First-principles data

Crystal  Space group  System  Functional  Remark  Formation energy E_f [eV]
SrLa2AlO  P4/mmm  neutral Sr antisite on the Al site, 30-atom cell, from the pure elements  HSE06  doubtful: it includes the strain energy of another functional's geometry  3.57
MgZn3Se3Te  Amm2  neutral Mg antisite on the Zn site (next to 2 Se and 2 Te), 32-atom cell, from the pure elements  BEEF-vdW  doubtful: it includes the strain energy of another functional's geometry  -0.72
MgTi2Ir2Co2Al  P-4m2  neutral Co antisite on the Mg site, 32-atom cell, from the pure elements  PBEsol  -  1.13
ZrMoZn4  F-43m  neutral Zr-on-Zn antisite, 24-atom cell, from the pure elements  HSE06  doubtful: it includes the strain energy of another functional's geometry  1.43
Li2RhGa  F-43m  neutral Rh vacancy defect, 32-atom cell, from the pure elements  HSE06  doubtful: it includes the strain energy of another functional's geometry  1.55
Ga2Sn2Bi  I4/mmm  neutral Ga interstitial, 25-atom cell, from the pure elements  PBEsol  -  0.02
ScNi4Zn  F-43m  neutral Zn antisite on the Ni site, 24-atom cell, from the pure elements  AM05  doubtful: it includes the strain energy of another functional's geometry  0.08
Ti3SiO8  Cm  neutral Ti vacancy defect (4-fold site), 36-atom cell, from the pure elements  HSE06  doubtful: it includes the strain energy of another functional's geometry  16.00
MgGaAlSe3Te  P1  neutral Ga antisite on the Al site, 35-atom cell, from the pure elements  r2SCAN  -  0.71
SnS  P21/m  neutral O in an interstitial position, 32-atom cell, Sn-rich  HSE06  doubtful: it includes the strain energy of another functional's geometry  -0.41
Co3In2O8  C2/m  neutral In vacancy defect, 26-atom cell, from the pure elements  LDA  doubtful: it includes the strain energy of another functional's geometry  5.32
KTiS2  R3m  neutral S vacancy defect (site 2 of 2), 28-atom cell, from the pure elements  SevenNet-0 (machine-learned potential)  -  2.90
Ti3NbRu4  P4/mmm  neutral Ti vacancy defect (site 1 of 2), 32-atom cell, from the pure elements  r2SCAN+SOC  doubtful  3.15
V6MnIn  Pm-3  neutral In vacancy defect, 32-atom cell, from the pure elements  PBEsol  -  2.77
ZrIrIn5  P4/mmm  neutral Ir vacancy defect, 28-atom cell, from the pure elements  r2SCAN+SOC  -  1.15
BaYCuNiO5  P4mm  neutral Y vacancy defect, 36-atom cell, from the pure elements  r2SCAN  -  11.15
In7GaP2As6  Pmm2  neutral As vacancy defect (site 3 of 4), 32-atom cell, from the pure elements  r2SCAN  -  2.83
Cu2InAlO4  C2/m  neutral Cu vacancy (site 1 of 3), 32-atom cell, from the pure elements  r2SCAN  -  1.22
Y2ZrO5  C2/c  neutral Y vacancy defect, 32-atom cell, from the pure elements  HSE06  -  14.03
RbMg4Bi3  P4/mmm  neutral Mg vacancy, 32-atom cell, from the pure elements  HSE06  doubtful: it includes the strain energy of another functional's geometry  2.20
Cd6SSe4Te  Cm  neutral Cd vacancy (site 2 of 6), 36-atom cell, from the pure elements  LDA  doubtful: it includes the strain energy of another functional's geometry  3.21
Mo3Co2N  P4132  neutral N vacancy, 24-atom cell, from the pure elements  optB88-vdW  doubtful: it includes the strain energy of another functional's geometry  2.15
RbK3Cu2As2  Pm  neutral Rb vacancy defect, 32-atom cell, from the pure elements  r2SCAN+D4  -  1.24
Au4Cu  C2/m  neutral H in an interstitial position, 30-atom cell, Au-rich  HSE06  doubtful: it includes the strain energy of another functional's geometry  0.86